Simulation summary

Ni-Cu-Ga compound NiCuGa6 [Cmmm, orthorhombic]; r²SCAN; width of the hyperbolic frequency range: 0.00 eV; mean imaginary dielectric constant ε₂ due to interband transitions at wavelengths of 800 to 2500 nm: 38
La-In-Al compound La2In8Al [P4/mmm, tetragonal]; r²SCAN; width of the hyperbolic frequency range: 0.00 eV; mean imaginary dielectric constant ε₂ due to interband transitions at wavelengths of 800 to 2500 nm: 56
strontium magnesium palladium germanide (SrMgPd2Ge2) [P-3m1, trigonal]; r²SCAN; width of the hyperbolic frequency range: 0.01 eV; mean imaginary dielectric constant ε₂ due to interband transitions at wavelengths of 800 to 2500 nm: 21
Ni5GaB2 [Immm]; r²SCAN; width of the hyperbolic frequency range: 0.00 eV; mean imaginary dielectric constant ε₂ due to interband transitions at wavelengths of 800 to 2500 nm: 44
Sr-Ag-Zn-Al compound Sr2Ag3ZnAl4 [P-4m2, tetragonal]; r²SCAN; width of the hyperbolic frequency range: 0.00 eV; mean imaginary dielectric constant ε₂ due to interband transitions at wavelengths of 800 to 2500 nm: 28
Y-Mg-Au compound YMg2Au2 [P21/m, monoclinic]; r²SCAN; width of the hyperbolic frequency range: 0.00 eV; mean imaginary dielectric constant ε₂ due to interband transitions at wavelengths of 800 to 2500 nm: 43
Ca5Mg2In [Pbam]; r²SCAN; width of the hyperbolic frequency range: 0.00 eV; mean imaginary dielectric constant ε₂ due to interband transitions at wavelengths of 800 to 2500 nm: 38
La-Au-Ga-Al compound La2AuGa4Al3 [P-4m2, tetragonal]; r²SCAN; width of the hyperbolic frequency range: 0.00 eV; mean imaginary dielectric constant ε₂ due to interband transitions at wavelengths of 800 to 2500 nm: 45
strontium nickel copper germanide (Sr2Ni3CuGe4) [P-4m2, tetragonal]; r²SCAN; width of the hyperbolic frequency range: 0.00 eV; mean imaginary dielectric constant ε₂ due to interband transitions at wavelengths of 800 to 2500 nm: 36
U-Pd-Al compound UPd2Al3 [P6/mmm, hexagonal]; r²SCAN; width of the hyperbolic frequency range: 0.00 eV; mean imaginary dielectric constant ε₂ due to interband transitions at wavelengths of 800 to 2500 nm: 39
Nb-V-Mo-Ru compound NbVMoRu [P4mm, tetragonal]; r²SCAN; width of the hyperbolic frequency range: 0.00 eV; mean imaginary dielectric constant ε₂ due to interband transitions at wavelengths of 800 to 2500 nm: 64
Au-Ga-Sn compound Au3Ga2Sn [Pmma, orthorhombic]; r²SCAN; width of the hyperbolic frequency range: 0.00 eV; mean imaginary dielectric constant ε₂ due to interband transitions at wavelengths of 800 to 2500 nm: 54